r2SCAN+rVV10 gives P42/nmc HfO2 containing 6.25 cation% Si and non-compensating O vacancies on 3.12% of the O sublattice (relaxed lattice parameters and positions (zero stress), one Hf30Si2O62 SQS, no configurational averaging) a volume per cation site of 32.66 Å³.
r2SCAN with a full core hole gives an O atom (neighbours Ga at 1.84 Å (which has 5 O), Ga at 1.85 Å (4 O), Zn at 2.16 Å (5 O), Zn at 2.44 Å (5 O)) in amorphous mixed oxide of indium, gallium and zinc in the atomic proportions 1:2:1 (sample 1, generated by quenching, no defect introduced, smeared by 1 eV, energy axis anchored to the peak position measured for ZnO) (remark: such values missed their lab check; a learned potential made the glass) an onset of the O K-edge absorption (where the cross-section reaches 0.25 Mb) of 532.74 eV, a centroid of the O K-edge absorption (over 528 to 548 eV) of 538.49 eV and a peak energy of the O K-edge absorption (the only peak) of 535.3 eV.
HSE06 ΔSCF on r2SCAN geometries predicts that Cl on O's site in alpha-Al2O3 (space group R-3c) (charge +1, atom: Al with 5 O at 1.77 to 2.05 Å and 1 Cl at 2.26 Å, 2.3 Å from the defect) (remark: such values missed their lab check, which had only other elements) has a core-level Al 2p binding-energy shift (relative to the perfect crystal) of 0.67 eV.
PBE0-D3(BJ)//ωB97X-D3(BJ) gives S⁻ production by DEA to gas-phase HCS with CH as the neutral fragment (remark: not checked against measurements) a thermochemical threshold energy at 0 K of 4.11 eV.
r2SCAN predicts that N_O in low-density a-InGaZnO4 (5.53 g/cm³) (at an O site with original In–O bond lengths of 2.13, 2.16, 2.22 and 2.34 Å) (remark: a learned potential made the glass; not checked against measurements, and a related check on crystals missed; a single hole may be bound too weakly; one site in one model) has an effective correlation energy U of 0.10 eV.
DD-r2SCAN gives Ta at an interstitial site (Ta_i) in diamond cubic Si (space group Fd-3m, cubic) (most favourable atomic arrangement for each defect charge) an isotropic principal value of the elastic dipole (positive if it expands the crystal) (charge +2, Fermi level at the valence band top) of 7.0 eV.
r2SCAN ΔSCF on r2SCAN+rVV10 geometries predicts that a surface Ti atom (bonded to 6 O; 2.3 Å below the surface's top heavy atom) of chlorinated rutile TiO2(110), with 2.6 terminal Cl and 2.6 bridging Cl per nm² (remark: its lab check passed, but had no case like this; the substrate's Ti line converged slowly; less sure for a transition metal in a compound) has a core-level Ti 2p3/2 binding-energy shift (relative to the substrate's own line) of -0.45 eV, an initial-state part of the Ti 2p3/2 shift (relative to the substrate's own line) of -0.71 eV and a final-state (screening) part of the Ti 2p3/2 shift (relative to the substrate's own line) of 0.26 eV.
r2SCAN+rVV10 predicts that the reaction [C2H3O2]* + AlMe2(OiPr) → Me* + [C2H3O2]AlMe(OiPr)* (AlMe2(OiPr) = isopropoxodimethylaluminium) at a full inhibitor layer of acetic acid (bound by AcOH → C2H3O2* + ½ H2; 7.6 per nm²), less one molecule per cell, on clean Ru(0001) (A = 1.57 nm² per cell) (remark: not checked against measurements) has a transition-state energy (relative to the separated reactants) of -0.71 eV, an activation barrier (from the adsorbed state) of 0.45 eV and a reaction energy (from the separated reactants to the adsorbed products) of -2.02 eV.